Computed values

a free-standing (001) slab of tetragonal (P42/nmc) HfO₂ with 8 cation layers (orientation given for a 3.6 × 3.6 × 5.2 Å bulk cell, top and bottom each with 2 × (O exchanged for 2 F) per 25 Å²) was studied in r2SCAN+rVV10 (remark: not checked against measurements; it may have no barrier to the lower form; only metastable), where its surface stress component parallel to the 5.04 Å lattice vector (positive = tensile) equals -2.05 N/m, its surface stress perpendicular to the 5.04 Å cell edge (tensile positive) equals -2.03 N/m and its magnitude of the shear component of the surface stress along the 5.04 Å axis equals 0.30 N/m.